Calculated properties

## Zn₂SrK₂SeS₃ in Cm
SevenNet-0+D3(BJ) (machine-learned potential) results
incompressibility: 28 GPa

## Rh2Ag3AuZn6 in I4mm
DFT-r2SCAN results
incompressibility: 127 GPa

## K2NaSbO4 in I-4
DFT-PBEsol results
incompressibility: 28 GPa

## NiInF₆ in R3̄
MACE-MPA-0 (machine-learned potential) results
incompressibility: 25 GPa

## Pt₂ScGe in Cmcm
PET-OMAD-S (machine-learned potential) results
incompressibility: 167 GPa

## AuRuIr₂Ca₂ in C2/m
PET-OMat-S (machine-learned potential) results
incompressibility: 131 GPa

## TiHf2TaSe8 in P2/m
rVV10 results
incompressibility: 38 GPa

## ZrRuAl in P-62m
PET-OMat-S (machine-learned potential) results
incompressibility: 148 GPa

## Cu₂Pd₇Ni in Amm2
EAM (force field) results
incompressibility: 172 GPa

## In₃Zr₃Sc in P6₃/m
DFT-PBEsol results
incompressibility: 89 GPa

## Ga₅PtRh₄ in P4/mmm
MACE-MPA-0 (machine-learned potential) results
incompressibility: 183 GPa

## rock-salt mercury telluride in Fm3̄m
DFT-r2SCAN results
incompressibility: 54 GPa
experiment: HgTe (F-43m): bulk modulus 45.5 GPa

## Fr3Cu3Sb2 in R-3m
DFT-HSE06 results
incompressibility: 16 GPa

## NiCeSi₄ in Cmcm
PET-OMat-S (machine-learned potential) results
incompressibility: 107 GPa

## Ni₂CoV₃ in P4/mmm
PET-OMat-S (machine-learned potential) results
incompressibility: 200 GPa

## Ga₅AuTi₆ in Immm
PET-MAD-S 1.6 (machine-learned potential) results
incompressibility: 118 GPa